r2SCAN+rVV10 run on ScInS2 (R-3m) finished: ΔHf = -1.51 eV/atom
r2SCAN+rVV10 run on TlBi (P-6m2) finished: ΔHf = 0.00 eV/atom
r2SCAN+rVV10 run on CuCdBS3 (Cc) finished: ΔHf = -0.52 eV/atom
r²SCAN run on cubic Au3Ge2P6Si3 (#217) finished: ΔHf = -0.15 eV/atom
rev-vdW-DF2 run on orthorhombic platinum dioxide (#64) finished: ΔHf = -0.56 eV/atom; vs expt.: PtO2 (phase not stated): formation enthalpy = -134 kJ/mol (298 K)
LDA run on hexagonal MoSc2Tc3 (#194) finished: ΔHf = -0.23 eV/atom
r²SCAN run on Pd2AgHg (P4/mmm) finished: ΔHf = -0.16 eV/atom
r2SCAN+U run on triclinic CrMnO6V (#2) finished: ΔHf = -2.15 eV/atom